According to transition-state theory on optB88-vdW//r2SCAN+rVV10 (no better than guessing on published processes), the initial uptake of MoCl5 after the inhibitor benzotriazole (100 Pa; a layer with a one-molecule gap in each cell wherever it stays) on bare TiN(100) vs. a-SiO$_2$, σ(OH) = 4.1 nm⁻² (precursor at 10 Pa) (remark: r2SCAN+rVV10 missed its lab check on sticking probabilities; first steps on ideal surfaces, not a film's selectivity; one patch of a glass that a learned potential made; the slab has a lower form; this approach missed its lab check on selectivity; uptake on SiO2 may be too low; uptake on TiN(100) is rough) has a decimal log of the ratio of uptake rates on TiN(100) and on SiO$_2$ at 250 °C of -8.3.